| compound | symmetry | case | functional | remark | result |
|---|---|---|---|---|---|
| α-quartz SiO2 | P3_221 | Sn–Mg defect pair (Sn(Si)–Mg(Si)), charge -1, spin 1/2, about C1 symmetry, nucleus: Mg with 4 O at 1.82 to 2.01 Å, part of the defect, 2.01 Å from the atom with the most spin | PBEsol on HSE06 geometries | HSE06, which gave the structure, may spread the hole too far; the isotropic part lacks core polarization | isotropic hyperfine constant a(²⁵Mg) 3.33 MHz; ²⁵Mg axial hyperfine parameter b (A∥ = a + 2b) -0.19 MHz |
| ordered Mg0.25Zn0.75Se | P-43m | Cu on the Zn site (Cu(Zn)), ordered alloy | DD-RSH-CAM | this method missed its lab check on levels | ZPL energy for hole capture by the -1 charge state 1.99 eV; Franck-Condon shift dFC for capture of a hole by a center of charge -1 0.24 eV; ⟨ħω⟩ (h⁺ capture, initial q = -1) 29 meV; S (Huang–Rhys, lower bound) for h⁺ capture at q = -1 8.1; classical nonradiative hole-trapping barrier (defect charge -1 before capture) 3.25 eV; peak emission energy Eem for hole capture at charge -1 (if radiative) 1.75 eV |
| β-Si3N4 | P63/m | Si on N's site next to Ti on Si's site, charge +3, spin 1, on the N site with 3 Si at a mean 1.74 Å, about Cs symmetry, nucleus: Ti with 6 N at 2.47 to 2.61 Å and 3 Si at 2.71 to 2.80 Å, part of the defect and with the most spin | DFT-HSE06 | transition-metal guests' couplings missed their lab check; the orbital term is left out, and may be large | axial component of the ⁴⁷Ti hyperfine tensor, (A∥ − a_iso)/2 -4.31 MHz |
| ZnTe | - | interstitial Li (Li(i)), under the most favourable growth conditions for the dopant, Δμ_Li = -1.23 eV relative to the elemental phase | r2SCAN+rVV10 with HSE06 band edges | a lower state may be missing; not checked against measurements | ΔEf(q = +1) with the Fermi energy at the VBM -0.42 eV; formation energy (EF = Eg/2) 0.74 eV |
| gas-phase dissociation PMe2(OtBu) → PMe2 + OtBu | - | - | CCSD(T)//ωB97X-D3(BJ) | not checked against measurements | bond dissociation energy at 0 K 3.74 eV |
| aqueous conversion of [Fe(C9H6NO)(H2O)4]²⁺ (octahedral, sextet, ligand bound by 1 phenolic O and 1 ring N) to [Fe(C9H7NO)(OH)(H2O)4]²⁺ (octahedral, sextet, ligand bound by 1 phenolic O, protonated at ring N) | - | balanced by liquid water; ligand, in any protonation state: 8-hydroxyquinolinate | ωB97M-V/SMD//B3LYP-D4 with no outer waters | not checked against measurements; a ligand is largely a radical, so the oxidation state is only formal | standard ΔG at 25 °C 12.6 kJ mol⁻¹ |
| Al(111) (clean surface) | - | C atom (bonded to H, 2 C and Co; one of 2 alike) of intact adsorbed CoCp(CO)2, θ = 0.91 nm⁻² | RPBE ΔSCF on r2SCAN+rVV10 geometries | its lab check passed, but had no case like this; partly dissociated, with a bond stretched by over 18% | C 1s binding energy (referenced to the Fermi level, calibrated to one measured line) 284.24 eV |
| GaAs | - | H–vacancy defect pair (H(i)–V(Ga)), total magnetization (μB): 2 for q = 0, 1 for q = -1 | DD-r2SCAN | the spin is unsure; such values missed their lab check | effective phonon energy ħΩ in charge state 0, along the 0/-1 configuration coordinate 10 meV; relaxation energy in charge state -1, from the equilibrium geometry of charge state 0 0.15 eV; Huang–Rhys factor for lattice relaxation after the charge-state change 0 → -1, evaluated in charge state -1 11; effective phonon energy ħΩ in charge state -1, along the 0/-1 configuration coordinate 13 meV; spectral width of the emission at T = 0 K (e⁻ capture, initial q = 0) 0.10 eV |
| reaction ScCp2Cl* + H* → ScCpCl* + CpH* on Al/Sc-terminated Al3Sc(111) precovered with 10.3 H per nm² | - | 2.03 nm² surface supercell | optB88-vdW//rev-vdW-DF2 | the same calculation in rev-vdW-DF2 missed its lab check on clean surfaces' barriers; only an estimate, as no saddle converged; the clean surface's cell may differ in width; the clean surface's value is doubtful; it binds differently on the clean surface | change in transition-state energy from the clean surface, with both energies relative to the gas 1.25 eV |
| near-interface C_Si in SiO2/4H-SiC (polar faces) | - | interface 2 between 4H-SiC (C face, (000-1)) and amorphous SiO2, 5.2 Å into the SiO2, 4 O nearest neighbours | DFT-r2SCAN | one site in one model; one charge is only metastable; the same calculation in HSE06 missed its lab check | thermodynamic transition level ε(+1/0) relative to the 4H-SiC valence band maximum -0.52 eV; thermodynamic transition level ε(0/-1) relative to the 4H-SiC valence band maximum 4.60 eV |
| Ru(0001) (clean) | - | band of the C-C stretch of CH3 bonded to C (mixed with the rock of CH3 bonded to C; the higher in wavenumber of 2 such; one mode per cell) at the reacting site after the step AlMe2(OiPr) → AlMe(OiPr)* + Me*, 1.0 nm² supercell | rev-vdW-DF2 | the product may have lower forms | average length of the stretching bonds 1.521 Å |
| gaseous Ti(OMe)4(SMe2) | - | name: (dimethyl sulfide)tetramethoxotitanium | G0W0@ωB97X-D3(BJ)//ωB97X-D3(BJ) | not checked against measurements | IE of occupied level 7, numbered from the top with degenerate levels merged 11.6 eV; IE of occupied level 8, numbered from the top with degenerate levels merged 12.9 eV; IE of occupied level 9, numbered from the top with degenerate levels merged 14.3 eV; IE of occupied level 10, numbered from the top with degenerate levels merged 14.4 eV; IE of occupied level 11, numbered from the top with degenerate levels merged 14.8 eV; IE of occupied level 12, numbered from the top with degenerate levels merged 14.8 eV |
| InGaZnO4 | P2/m | Mn on the Ga site (Mn(Ga)), Ga and Zn ordered in rows, charge -1, spin 5/2, about Cs symmetry, nucleus: In with 6 O at 2.15 to 2.22 Å, 3.63 Å from the atom with the most spin, mean of 2 alike | r2SCAN on HSE06 geometries | - | ¹¹⁵In nuclear quadrupole coupling constant 155 MHz; Voronoi spin population of the atom 0.003 electrons |
| mixed NH2/NH3-terminated AlN(0001), 3:1 NH2:NH3 over the top Al atoms | - | recoil ejection of NH3 from the surface, NH3 launched as a whole along the outward normal, its N having 1 bond to surface Al and lying 0.61 Å below the outermost atom, 1.00 nm² surface cell, T = 0 K | r2SCAN+rVV10 on r2SCAN geometries | not checked against measurements | energy cost of removing a neutral NH3 group with both fragment and surface held rigid 2.65 eV |
| gas-phase reaction MoCp2 + SiH(OSiH3)3 → MoH(Si(OSiH3)3)Cp2 | - | second reactant: a molecular model of a hydride; surface modeled: silica | ωB97X-D3(BJ) | - | d(H–Si) of the broken bond in the product 2.24 Å; MBO(H···Si) for the cleaved bond in the product 0.12; distance between the newly bonded Mo and H atoms in the product 1.68 Å; Mo-H Mayer BO (bond formed, product) 0.74; distance between the newly bonded Mo and Si atoms in the product 2.45 Å; Mo-Si Mayer BO (bond formed, product) 0.92 |
| In-Ga-O in the amorphous phase (In:Ga at. ratio 1:5) | - | Ga atom (with a share of the trapped electrons; neighbours O at 1.89, 1.90 and 1.93 Å; nearest metal Ga at 2.56 Å; 1.77 Å from the defect) at an O vacancy (charge 0; the missing O was bonded to 3 Ga; nearest metals Ga at 1.5 Å, Ga at 1.8 Å, Ga at 2.4 Å, Ga at 2.9 Å and In at 3.6 Å) | LAK on r2SCAN geometries | such values missed their lab check; a learned potential made the glass | ⁷¹Ga C_Q -24.3 MHz; asymmetry parameter of the nuclear quadrupole interaction 0.55 |